| Crystal | Symmetry | System | Theory | Calculated VBM–CBM gap [eV] |
|---|---|---|---|---|
| monoclinic Nb-W compound NbW4 (1 0 0) surface | #12 | 13.0 Å thick film | HSE03 | 0.00 |